crystal  space group  system  method  electronic density of states near the Fermi level (within about 0.2 eV) [states/eV per atom]
SrPd2Sb  Pnma  (100) surface, 11.6 Å film  DFT-LDA  0.559